corundum (Al$_{2}$O$_{3}$), Zn–Zr complex (Zn$_{\mathrm{Al}}$–Zr$_{\mathrm{Al}}$), charge -1, spin 1/2, about C1 symmetry, nucleus: Al with 6 O at 1.78 to 2.01 Å, 3.64 Å from the atom with the most spin by r2SCAN on HSE06 geometries => ²⁷Al quadrupolar coupling constant -6.64 MHz, Voronoi spin population of the atom 0.005 electrons
ordered Hf$_{0.5}$Zr$_{0.5}$O$_{2}$ (space group Pc, #7), substitutional N impurity at the O site (N$_{\mathrm{O}}$), on the O sublattice with 1 Hf and 2 Zr neighbours, average bond length 2.11 Å, total magnetization 0 μB for q = +3 and 1 μB for q = +2, in a metastable structure at q = +2 by HISS (remark: it has rearranged away from the named sites; a lower electronic state was found; the carrier changes its orbital on the way; one vibration describes it poorly; the host also self-traps holes; such barriers missed their lab check, and real ones can be far lower) => classical hole trapping barrier from configuration-coordinate potential energy curves, defect charge +2 before capture 0.11 eV, activation barrier for capture of a hole at charge +2, Marcus model 0.09 eV